rev-vdW-DF2 gives MoH2Cp2 adsorbed on Mo(321) precovered with 6.6 CO per nm² (supercell area of 1.67 nm²) (remark: an adsorbate's ring lies on the surface, and has nearly left its metal) a shortest bond from adsorbate Mo to surface Mo of 2.76 Å, a shortest bond from adsorbate C to surface Mo of 2.17 Å, a shortest bond from adsorbate H to surface Mo of 1.96 Å, a longest C-C bond length within the adsorbate of 1.51 Å, a longest Mo-C bond length within the adsorbate of 2.39 Å and a longest Mo-H bond length within the adsorbate of 2.03 Å.